Simulation summary

We ran the study of adsorption in BEEF-vdW (on RPBE's structures) on the (111) LiPbPd₆ surface (No. 225) (slab: large) and found that its BEEF-vdW ensemble uncertainty in the C adsorption energy is 0.41 eV, its BEEF-vdW ensemble standard deviation of the CH₃ adsorption energy is 0.19 eV and its standard deviation of E_ads(C) − E_ads(CH₃) over the BEEF-vdW ensemble is 0.39 eV.
We ran the study of adsorption in BEEF-vdW (on RPBE's structures) on the (010) Hf₂NiSi₂ surface (No. 12) (slab: large) and found that its BEEF-vdW ensemble uncertainty in the C adsorption energy is 0.27 eV, its BEEF-vdW ensemble uncertainty in the O adsorption energy is 0.32 eV and its BEEF-vdW ensemble standard deviation of E_ads(C) − E_ads(O) is 0.32 eV.
We ran the study of adsorption in BEEF-vdW (on RPBE's structures) on the (111) surface of ScPd6Cu (Fm-3m) and found that its BEEF-vdW ensemble uncertainty in the C adsorption energy is 0.41 eV, its BEEF-vdW ensemble standard deviation of the CH₃ adsorption energy is 0.14 eV and its standard deviation of E_ads(C) − E_ads(CH₃) over the BEEF-vdW ensemble is 0.39 eV.
When the (210) HfPtSi surface (No. 62) (slab: large) is calculated with the study of adsorption in BEEF-vdW (on RPBE's structures), the BEEF-vdW ensemble uncertainty in the C adsorption energy is 0.22 eV, the BEEF-vdW ensemble uncertainty in the O adsorption energy is 0.27 eV and the BEEF-vdW ensemble standard deviation of E_ads(C) − E_ads(O) is 0.31 eV.
We ran the study of adsorption in BEEF-vdW (on RPBE's structures) on the (130) As₂Ni₆Sb₄Sr₃ surface (No. 71) (slab: large) and found that its BEEF-vdW ensemble uncertainty in the C adsorption energy is 0.33 eV.